Formula	System	Functional	Remark	Distance from O to the nearest host atom [Å]	Coordination number of O
additional O atom in a-Ni50Ta50	averaged over cells, highest saddle of the easiest percolating path	r2SCAN	a learned potential made the glass	1.90	4